Simulation summary

* MgSnS2 (P4mm): MS2 (remark: doubtful) harmonic average of the effective mass of holes over crystal directions 0.349 m_e
* PbSiAs2 (R3m): PBE+D3(BJ) atomic volume 28.3 Å3/atom
* RuAl₂B₆ (R3̄m), R-3m order with 67% unlike pairs: PBE calculated Eg 0.00 eV
* BaPbTi2O6 (P4/mmm), at 10 GPa: PBEsol (remark: without LO-TO splitting) top zone-centre optical mode 746 cm⁻¹